Computed values

Pb$_3$Si$_3$C$_8$ in R3m / PBEsol / V/N 13 A^3/atom
ZnHg$_6$Te$_7$ in R3m / PET-OMAD-S (machine-learned potential) / V/N 34 A^3/atom
GaAl$_4$N$_2$P$_3$ in I$\bar{4}$m2 / PET-OMAD-S (machine-learned potential) / minimum optical phonon frequency ω$_{min}$ at the Γ point (imaginary modes negative) 86.06 cm-1
Ta$_5$V$_2$ in R$\bar{3}$m / PET-OMat-S (machine-learned potential) (remark: without LO-TO splitting) / top zone-centre optical mode 197 cm-1
V$_2$Ni$_{12}$Si$_7$ in P$\bar{3}$, using the Hf$_2$Ni$_{12}$Si$_7$ cell parameters / HSE06 / electronic DOS in a window of about ±0.4 eV centered on the Fermi energy 0.257 states/eV per atom / spin polarization ratio near the Fermi energy -41.79 % / highest spin moment of any atom 2.468 Bohr magnetons
LaCoBi2 in P4/nmm / PBEsol+DMFT / highest long-lived on-site d-electron moment in the paramagnetic (PM) phase 0.809 Bohr magnetons / max. d-shell μ$_{inst}$ 1.554 Bohr magnetons / mass enhancement factor 2.535
Mn$_2$N in Pnnm, under biaxial strain of +2% in the (001) plane / WC / calculated energy gap 0.0 eV
AuAg$_3$ in Pmm2 / r2SCAN / V/N 17 A^3/atom
Ti$_2$AuAg in I4/mmm / LDA (remark: doubtful: it includes the strain energy of another functional's geometry) / total energy with respect to the Pmma structure 82.32 meV per atom
Zr$_2$RuSi$_3$ in P6$_3$/mmc / HSE06 / bulk modulus 189 GPa
Be$_2$Hf in P6/mmm, uniaxial [11$\bar{2}$0] strain of +1.5% / MS0 / V/N 13 A^3/atom
Pb$_2$MgGeS$_4$ in Pmm2 / TASK (remark: doubtful) / harmonic mean of the directional hole effective masses 0.140 mₑ
Ba$_2$SiO$_2$S$_2$ in P2$_1$/m / PBEsol / V/N 21 A^3/atom
Mn$_2$Fe$_5$Ni$_3$ in P2/m / PBEsol+SOC (remark: doubtful) / electronic DOS in a window of about ±0.2 eV centered on the Fermi energy 0.984 states/eV per atom / highest spin moment of any atom 2.450 Bohr magnetons / maximum magnitude of the site-projected orbital moment 0.044 Bohr magnetons
VPt$_2$S$_2$Se$_4$ in P$\bar{3}$m1, NM calculation / TM / electronic DOS in a window of about ±0.4 eV centered on the Fermi energy 0.597 states/eV per atom
Au2Pb in Fd-3m / r2SCAN / calculated energy gap 0.0 eV; vs measured: band gap = 0 eV (a metal, no gap)
CsB$_3$S$_5$ in P1, uniaxial [100] strain of -1.5% / r2SCAN / E(ε) − E(0) 0.994 meV per atom / uniaxial tensile stress (negative in compression) -0.842 GPa
As$_8$Te$_3$ in R$\bar{3}$m, at a pressure of 2 GPa / r2SCAN+rVV10 / calculated energy gap 0.0 eV
Cu2GaAlO4 in P-3m1, -0.8% biaxial strain in the (0001) plane / PET-MAD-S 1.6 (machine-learned potential) / V/N 10 A^3/atom
YCo$_2$P$_2$ in I4/mmm / PBEsol+SOC / total magnetic moment per atom 0.2 Bohr magnetons per atom
CaPd$_2$SiP in I4mm, uniaxial [100] strain of +1% / WC / calculated energy gap 0.0 eV
Ag$_2$PbMo$_2$O$_8$ in R$\bar{3}$m / r2SCAN (remark: doubtful) / electron effective mass m* 1.56 mₑ
ZrTi3S8 in P2/m / LDA (remark: doubtful: it includes the strain energy of another functional's geometry) / energy relative to the R$\bar{3}$m ordering 3.024 meV per atom
CaAg$_2$S$_2$ in I4$_1$/amd / SevenNet-0 (machine-learned potential) / bulk modulus 45 GPa